Computed values

## BN in F-43m, Cr on B's site, charge +1, spin 1, about Td symmetry, nucleus: B with 4 N at 1.56 to 1.57 Å, 3.62 Å from the atom with the most spin, mean of 6 alike
DD-PBE0 on HSE06 geometries results
a_iso(¹¹B): 0.18 MHz
axial part b of the boron-11 hyperfine tensor (where A∥ = a + 2b): 0.58 MHz
CQ(¹¹B): -0.12 MHz
Voronoi spin population of the atom: 0.000 electrons